Simulation summary

| compound | symmetry | method | result |
|---|---|---|---|
| tetragonal LaNiCuGaSn | No. 129 | DFT-r2SCAN | La 5d orbital occupancy per atom 2.2; normalized first moment of the occupied La 5d projected density of states about EF -2.42 eV; La 4f orbital occupancy per atom 0.2; normalized first moment of the occupied La 4f projected density of states about EF -1.68 eV; Ni 3d orbital occupancy per atom 8.9; normalized first moment of the occupied Ni 3d projected density of states about EF -1.86 eV |
| monoclinic BaAuSbTe₃ | No. 11 | r2SCAN+rVV10 | Sb 5p orbital occupancy per atom 2.6; Te 5s orbital occupancy per atom 1.9; normalized first moment of the occupied Te 5s projected density of states about the VBM -11.26 eV; Te 5p orbital occupancy per atom 4.7; normalized first moment of the occupied Te 5p projected density of states about the VBM -2.69 eV |
| tetragonal NbGeSb | No. 129 | DFT-r2SCAN | Nb 4d orbital occupancy per atom 4.5; normalized first moment of the occupied Nb 4d projected density of states about EF -2.69 eV; Ge 4s orbital occupancy per atom 1.3; normalized first moment of the occupied Ge 4s projected density of states about EF -9.36 eV; Ge 4p orbital occupancy per atom 2.7; normalized first moment of the occupied Ge 4p projected density of states about EF -4.13 eV |
| tetragonal La₂Ir₄Ga₃Ge | No. 115 | DFT-r2SCAN | La 5d orbital occupancy per atom 2.0; normalized first moment of the occupied La 5d projected density of states about EF -2.99 eV; La 4f orbital occupancy per atom 0.2; normalized first moment of the occupied La 4f projected density of states about EF -1.97 eV; Ir 5d orbital occupancy per atom 8.1; normalized first moment of the occupied Ir 5d projected density of states about EF -2.66 eV |